Computed values

perovskite CsCdF3, point defect V(Cd)^{0}, supercell size: 40 atoms, reference: pure elements
functional: DFT (r2SCAN)
remark: doubtful
E_form: 7.93 eV

ordered W0.25Mo0.75Te2 (P-6m2), point defect V(Te)^{0} (site 4 of 4), supercell size: 36 atoms, reference: pure elements
functional: rev-vdW-DF2
E_form: 2.78 eV